{"formula": "orthorhombic Cu2InNiF8", "sg": "Cmmm, orthorhombic", "xc": "rev-vdW-DF2", "ΔEf [eV atom⁻¹]": -1.87}
{"formula": "tetragonal ordered Cd0.5Mg0.5S0.5Te0.5", "sg": "I-4m2, tetragonal", "xc": "DFT-HSE06", "remark": "doubtful: the average over energy may be far from the value at the Fermi level itself, and can even change the other way", "electronic density of states near the Fermi level (within about 0.2 eV) [states/eV per atom]": 0.026}
{"formula": "cubic V6NiPd", "sg": "Pm-3, cubic", "xc": "SevenNet-l3i5 (machine-learned potential)", "atomic volume [Å^3/atom]": 13.4}
{"formula": "triclinic C2H6N10O2", "sg": "P-1, triclinic", "xc": "GLLB-SC", "remark": "doubtful", "electron effective mass m* [m_e]": 3.13}